When Ba3Ta2O3S4 (space group P63) is calculated with BEEF-vdW, the density of states within about 0.4 eV of the Fermi level is 0.300 states/eV per atom.
We ran r²SCAN on ordered La4PTe2Se0.5S0.5 (space group #12) and found that its density of states within about 0.4 eV of the Fermi level is 0.446 states/eV per atom, its shear modulus (Hill average) is 36.25 GPa, its Young's modulus (Hill average) is 91.77 GPa, its Poisson's ratio (Hill average) is 0.266, its longitudinal speed of sound in a polycrystal is 4.329 km/s and its transverse speed of sound in a polycrystal is 2.445 km/s.
We ran HSE06 on In6AsS4 (space group #63) and found that its density of states within about 0.4 eV of the Fermi level is 0.206 states/eV per atom.
When BiSb3Te6 (space group #12) (C2/m order with 47% unlike pairs) is calculated with r²SCAN, the density of states within about 0.4 eV of the Fermi level is 0.563 states/eV per atom.
When WTa3Te8 (space group P-6m2) is calculated with HSE06, the density of states within about 0.4 eV of the Fermi level is 0.415 states/eV per atom.
When CaMgTi4O8 (space group #38) is calculated with BEEF-vdW, the density of states within about 0.4 eV of the Fermi level is 0.453 states/eV per atom.
We ran r²SCAN on MnCo4Te6 (space group R-3) (remark: not the ground state) and found that its density of states within about 0.4 eV of the Fermi level is 0.421 states/eV per atom, its spin polarisation near the Fermi level is 40.16 % and its largest spin moment on one atom is 4.020 μB.
When Mn2AlGaGe2 (space group Imma) (spins alternating (110) planes) is calculated with r²SCAN, the density of states within about 0.4 eV of the Fermi level is 0.461 states/eV per atom and the largest spin moment on one atom is 2.885 μB.
When Sr4Mg4SnSb3 (space group #6) is calculated with PBEsol, the density of states within about 0.4 eV of the Fermi level is 0.467 states/eV per atom.
When Sn7Pb7Si2 (space group #156) is calculated with r²SCAN, the density of states within about 0.4 eV of the Fermi level is 0.200 states/eV per atom.
When GePbC2 (space group #156) is calculated with r²SCAN+rVV10, the density of states within about 0.4 eV of the Fermi level is 0.113 states/eV per atom.
When Cs3KO8 (space group C2) is calculated with PBEsol, the density of states within about 0.4 eV of the Fermi level is 1.253 states/eV per atom.
When MoWSi4 (space group P4/nmm) is calculated with HSE06, the density of states within about 0.4 eV of the Fermi level is 0.052 states/eV per atom.
When ordered WReS3.5Te0.5 (space group #6) is calculated with HSE06+D3(BJ), the density of states within about 0.4 eV of the Fermi level is 0.338 states/eV per atom.
We ran r²SCAN+D3(BJ)+SOC on Mg2In4AlZnSn4 (space group #23) (-1.5% biaxial strain in the (010) plane, other dimensions held) (remark: doubtful) and found that its density of states within about 0.4 eV of the Fermi level is 0.333 states/eV per atom.
When Pd2AuTl (space group #131) is calculated with r²SCAN+rVV10, the density of states within about 0.4 eV of the Fermi level is 0.349 states/eV per atom.
When In5GaAl2Sb8 (space group Cm) (+3% biaxial strain in the (001) plane) is calculated with PBEsol, the density of states within about 0.4 eV of the Fermi level is 0.406 states/eV per atom and the mean in-plane stress, positive in tension is 1.764 GPa.
When NbPtAg3Pd (space group #6) (Pm order) is calculated with PBEsol, the density of states within about 0.4 eV of the Fermi level is 0.646 states/eV per atom.
We ran LDA on ordered Sn3Te0.5Se0.5 (space group #25) (remark: doubtful) and found that its density of states within about 0.4 eV of the Fermi level is 0.406 states/eV per atom.
When Pb3Cu2Zn2P4 (space group #164) is calculated with r²SCAN, the density of states within about 0.4 eV of the Fermi level is 0.184 states/eV per atom.
We ran LDA on RbFeI3 (space group #194) (spins parallel) and found that its density of states within about 0.4 eV of the Fermi level is 0.704 states/eV per atom, its spin polarisation near the Fermi level is -90.76 % and its largest spin moment on one atom is 3.336 μB.
When Y2C3 (space group #220) (at 16 GPa) is calculated with PBEsol, the density of states within about 0.4 eV of the Fermi level is 0.350 states/eV per atom.
We ran LDA on Ir4SiGe (space group Pmn21) (on the lattice of Co4SiGe) and found that its density of states within about 0.4 eV of the Fermi level is 0.365 states/eV per atom.
We ran r²SCAN on V2W4C3N3 (space group #156) and found that its density of states within about 0.4 eV of the Fermi level is 0.284 states/eV per atom, its shear modulus (Hill average) is 249.5 GPa, its Young's modulus (Hill average) is 610.5 GPa, its elastic constant C11 is 687.5 GPa, its elastic constant C12 is 195.4 GPa and its elastic constant C13 is 176.8 GPa.
We ran HSE06 on Hf3NbO8 (space group Cmmm) and found that its density of states within about 0.4 eV of the Fermi level is 0.254 states/eV per atom.
We ran LDA on Cu2CoS3 (space group #59) (+0.5% uniaxial strain along [001]) and found that its density of states within about 0.4 eV of the Fermi level is 0.698 states/eV per atom.
We ran r²SCAN on CoPtNi3Al5 (space group #107) (+1.5% biaxial strain in the (001) plane) and found that its density of states within about 0.4 eV of the Fermi level is 0.496 states/eV per atom, its energy relative to the unstrained cell is 2.063 meV/atom and its mean in-plane stress, positive in tension is 1.447 GPa.
When Ba4AgAu2Bi (space group #166) is calculated with GAM, the density of states within about 0.4 eV of the Fermi level is 0.612 states/eV per atom.
We ran r²SCAN on MnRh2WO8 (space group #65) (-2.4% biaxial strain in the (100) plane) and found that its density of states within about 0.4 eV of the Fermi level is 0.316 states/eV per atom, its spin polarisation near the Fermi level is 22.47 %, its largest spin moment on one atom is 2.986 μB and its mean in-plane stress, positive in tension is -15.32 GPa.
When BaCaCuZn4Ge3 (space group #115) (-1.5% biaxial strain in the (001) plane) is calculated with HSE06, the density of states within about 0.4 eV of the Fermi level is 0.256 states/eV per atom, the energy relative to the unstrained cell is 2.676 meV/atom and the mean in-plane stress, positive in tension is -1.599 GPa.
We ran PBEsol on Zr7C3N4 (space group #166) (-1.5% uniaxial strain along [11-20]) and found that its density of states within about 0.4 eV of the Fermi level is 0.266 states/eV per atom, its energy relative to the unstrained cell is 3.791 meV/atom and its uniaxial stress, positive in tension is -6.468 GPa.
When Zr2TiCo3Cu6 (space group #69) (+1.6% biaxial strain in the (001) plane) is calculated with r²SCAN, the density of states within about 0.4 eV of the Fermi level is 0.358 states/eV per atom, the energy relative to the unstrained cell is 4.509 meV/atom and the mean in-plane stress, positive in tension is 3.560 GPa.